Calculated properties

Mn2CoB2 (P4/mbm); r²SCAN; formation energy from the elements -0.40 eV per atom
La₈Ir₈O₂₃(CO) (Pm), no spin; r²SCAN; formation energy from the elements -2.12 eV per atom
Na2ZnSiSe4 (I-4); HSE06; calculated direct gap Eg^dir 3.27 eV
CaMnF₆ (R-3); r²SCAN+U; shear modulus 18 GPa; elastic modulus 38 GPa